First-principles data

formula & symmetry & system & method & result \\
\hline
Ca2Cu4GaSi3 & P-4m2 & neutral Ca-on-Cu antisite (site 1 of 3), 30-atom cell & DFT (LDA) & DOS within ~0.4 eV of E$_{F}$ 0.392 states/eV per atom \\
MnAl (manganese aluminum) & Pm$\bar{3}$m & In$_\text{Al}$ defect, 1 in 16 & HSE12s & DOS within ~0.4 eV of E$_{F}$ 0.290 states/eV per atom; spin polarisation of the electronic states near the Fermi level -45.79 %; total spin magnetic moment of the cell 56.76 μ_B; largest atomic spin magnetic moment 3.780 μ_B \\